HSE06 predicts that Ag$_{2}$MgSc$_{3}$ (space group P4/mmm, No. 123) has a bulk modulus of 66 GPa.